Calculated properties

Compound	Space group	Method	Incompressibility [GPa]
NiAu7In	P312	r2SCAN meta-GGA	149